Simulation summary

With r2SCAN with HSE06 band edges, we obtain for a fluorine-on-oxygen substitution in CaSnO$_{3}$ (calcium stannate) [#148] (at the chemical potential limit most favorable to the defect) (remark: further charges may be stable) a ΔE$_{f}$(q = +1) with the Fermi energy at the VBM of -2.37 eV and a ΔE$_{f}$(q = -1) with the Fermi energy at the VBM of 6.56 eV.
With r2SCAN with HSE06 band edges, we obtain for an indium-on-cadmium substitution in Be$_{2}$CdSe$_{3}$ [#43] (at the chemical potential limit most favorable to the defect) a ΔE$_{f}$(q = +1) with the Fermi energy at the VBM of -1.28 eV and a ΔE$_{f}$(q = -1) with the Fermi energy at the VBM of 3.95 eV.